{"compound": "Sr17Cu18AuP18", "space_group": "C2", "method": "HSE06", "magnetization M [Bohr magnetons per atom]": 0.00}
{"compound": "orthorhombic Zn2NI", "space_group": "Pnma", "method": "r²SCAN+rVV10", "E_form [eV atom⁻¹]": -0.35}